Simulation summary

[r²SCAN] sapphire (alumina), La–Hf complex (LaAl–HfAl), charge +1: Bader charge of O (mean over 3 atoms 1.6 Å from the defect's centre) = -1.52 e, Bader charge of O (mean over 3 atoms 2.8 Å from the defect's centre) = -1.57 e, Bader charge of Al (mean over 2 atoms 3.1 Å from the defect's centre) = 2.51 e, Bader charge of O (mean over 3 atoms 3.1 Å from the defect's centre) = -1.55 e, Bader charge of O (mean over 3 atoms 4.2 Å from the defect's centre) = -1.66 e, Bader charge of O (mean over 2 atoms 5.7 Å from the defect's centre) = -1.68 e